DFT results

F$_2$ on the 2×1 reconstructed Si(100) surface terminated by one Cl per dimer atom (adsorbed without dissociation, 0.85/nm²) was studied in r2SCAN+rVV10 (remark: at best metastable, as a reacted form is lower in r2SCAN+rVV10), where its shortest adsorbate-surface F(ads)···Cl(surf) contact (non-bonded) equals 2.76 Å and its maximum change in F–F bond length upon adsorption equals 0.017 Å.